{"compound": "LiSrB3S6", "space_group": "Cc", "method": "HSE06 hybrid DFT", "calculated Eg (direct) [eV]": 3.95}
{"compound": "Fe-Co-Ni compound FeCo4Ni4", "space_group": "P-3m1", "method": "r2SCAN meta-GGA", "heat of formation [eV per atom]": 0.00}
{"compound": "Rb2ZrTe3", "space_group": "P21/c", "method": "r2SCAN+rVV10", "K0 [GPa]": 16}
{"compound": "Cr-Re compound Cr7Re6", "space_group": "R-3m", "method": "DFT (PBEsol)", "K0 [GPa]": 341}
{"compound": "kagome Fe3Sn2(10-11) surface", "method": "r2SCAN+rVV10", "electron work function [eV]": 4.63}
{"compound": "NaSrPO4", "space_group": "P61", "method": "r2SCAN meta-GGA", "magnetic moment per atom [μ_B/atom]": 0.00}
{"compound": "magnesium cobalt oxide (MgCo3O6)", "space_group": "C2/m", "method": "r2SCAN meta-GGA", "remark": "the magnetic order is undecided", "magnetic moment per atom [μ_B/atom]": 0.00}
{"compound": "manganese gallium fluoride (MnGa2F6)", "space_group": "Pnma", "method": "r2SCAN+U", "average volume per atom [Å³ per atom]": 14.5}